wurtzite GaN (P63mc), interstitial Ir, charge +3; r²SCAN (remark: such values missed their lab check); initial-state N 1s binding-energy shift from the perfect crystal (mean over 3 atoms 2.2 Å from the defect's centre, the lower in value of 2 sorts there): 1.96 eV; initial-state N 1s binding-energy shift from the perfect crystal (mean over 3 atoms 2.2 Å from the defect's centre, the higher in value of 2 sorts there): 2.10 eV
β-Si$_3$N$_4$, Al$_{Si}$–Ti$_{Si}$ complex, charge -1; r²SCAN (remark: such values missed their lab check); initial-state N 1s binding-energy shift from the perfect crystal (one atom 2.9 Å from the defect's centre): -1.34 eV; initial-state N 1s binding-energy shift from the perfect crystal (one atom 3.0 Å from the defect's centre): -1.36 eV; initial-state N 1s binding-energy shift from the perfect crystal (one atom 3.1 Å from the defect's centre): -0.88 eV; initial-state Si 2p binding-energy shift from the perfect crystal (one atom 3.6 Å from the defect's centre): -0.69 eV; initial-state Si 2p binding-energy shift from the perfect crystal (one atom 3.9 Å from the defect's centre, the lower in value of 2 sorts there): -0.73 eV; initial-state Si 2p binding-energy shift from the perfect crystal (one atom 3.9 Å from the defect's centre, the higher in value of 2 sorts there): -0.53 eV